Simulation summary

CrF6Fe (R-3, no. 148) was studied in r2SCAN+rVV10, where its calculated direct band gap equals 1.61 eV. Cu3O4Tl2 (C2/m, no. 12) was studied in HSE06, where its calculated direct band gap equals 2.39 eV. Within r2SCAN+U, K2Co2O5 (C2/m) is found to have a calculated direct band gap of 1.26 eV. AgAsSSe (Pc, no. 7) was studied in HSE06, where its calculated direct band gap equals 0.88 eV. Within r2SCAN+rVV10, PaNS (P213) (no spin) is found to have a calculated direct band gap of 2.19 eV. Within r2SCAN0, O9P3Pr (C2221, no. 20) (remark: 4f levels left out) is found to have a calculated direct band gap of 8.68 eV. Within HSE06, C2FeNa2O6 (R-3, no. 148) is found to have a calculated direct band gap of 3.82 eV. Within HSE06, CFNSi2 (Pca21, no. 29) is found to have a calculated direct band gap of 5.17 eV. HgTl2O (R-3m) was studied in HSE06+D3, where its calculated direct band gap equals 0.15 eV and its density ρ equals 11.03 g/cm^3. Within HSE06, CaO2Yb (R-3m, no. 166) is found to have a calculated direct band gap of 1.16 eV. O6PbTi2 (P-31m, no. 162) was studied in r2SCANh, where its calculated direct band gap equals 2.76 eV, its density ρ equals 6.53 g/cm^3 and its E_compound − E_competing phases equals 20 meV per atom. P-AuBr was studied in HSE06, where its calculated direct band gap equals 2.59 eV. BaLaLiO6W (C2/c, no. 15) was studied in HSE06, where its calculated direct band gap equals 4.52 eV, its calculated electronic band gap Eg with SOC included equals 4.49 eV, its density ρ equals 7.21 g/cm^3 and its E_compound − E_competing phases equals 28 meV per atom. Na4SnO4 (P-43m) was studied in HSE06, where its calculated direct band gap equals 3.55 eV. Within HSE06, AuNaS2Zn (Pccm, no. 49) is found to have a calculated direct band gap of 3.60 eV. Al2Te4Zn (C2/m, no. 12) was studied in r2SCAN+rVV10, where its calculated direct band gap equals 1.40 eV. Within HSE06, Hf3N5OTa (P1, no. 1) is found to have a calculated direct band gap of 3.50 eV and a density ρ of 10.67 g/cm^3. Within r2SCAN+U, CMn2O4 (Cc, no. 9) is found to have a calculated direct band gap of 2.81 eV. BaNb2RbS6 (P-3m1, no. 164) was studied in HSE06, where its calculated direct band gap equals 0.76 eV. Within HSE06, PdSi2Se5 (Pm) is found to have a calculated direct band gap of 1.64 eV. Within HSE06, AgScTe2 (P-421m, no. 113) is found to have a calculated direct band gap of 1.06 eV. H4Na2Pd (P4/mmm, no. 123) was studied in r2SCANh, where its calculated direct band gap equals 1.84 eV, its density ρ equals 2.90 g/cm^3 and its E_compound − E_competing phases equals -33 meV per atom. Ag2BaGeS4 (I-42m, no. 121) was studied in HSE06, where its calculated direct band gap equals 2.09 eV. Within r2SCAN+U, CoO3Rb2 (Cmcm, no. 63) is found to have a calculated direct band gap of 1.04 eV. Within HSE06, BrInO (Pmmn, no. 59) is found to have a calculated direct band gap of 3.36 eV. Within r²SCAN, Ag2CsF7 (C2/c, no. 15) (NSP calculation) is found to have a calculated direct band gap of 1.52 eV. As2O3 (Cc, no. 9) was studied in HSE06, where its calculated direct band gap equals 5.38 eV. Measurements on As2O3 (monoclinic, P21/c) find a band gap of 4.0 eV. Within optB86b-vdW, PI3·H2O (Cm, no. 8) is found to have a calculated direct band gap of 2.03 eV. Al2As4CdGe (I-42m, no. 121) was studied in HSE06, where its calculated direct band gap equals 1.77 eV. Within r2SCAN+U, LiMnO12Re3 (P1, no. 1) is found to have a calculated direct band gap of 3.26 eV. CrO3 (R3) was studied in HSE06, where its calculated direct band gap equals 2.58 eV. Experiment gives CrO3 (Ama2) an optical gap of 2.0 eV. H7Mg2Mn (P42, no. 77) was studied in r²SCAN, where its calculated direct band gap equals 2.44 eV.